Simulation summary

formula  symmetry  system  method  result  measured
MgHg3S2Se2  Fmm2  -  DFT (LDA)  calculated band gap 0.00 eV  -
BaCuTeF  P4/nmm  -  DFT (LDA)  calculated band gap 0.73 eV  band gap = 2.3 eV (P4/nmm, 298 K, bulk)
Mg3Zn3Se4Te2  P3m1  -  hybrid DFT (HSE06)  calculated smallest direct gap 1.933 eV  -
TaMoN2  Pmm2  Pmm2 ordered phase, 50% dissimilar pairs  DFT (r2SCAN)  lattice constant a 2.862 Å; lattice constant b 2.904 Å; lattice constant c 15.06 Å; density 12.13 g/cm³; mean distance to the nearest neighbour 2.193 Å  -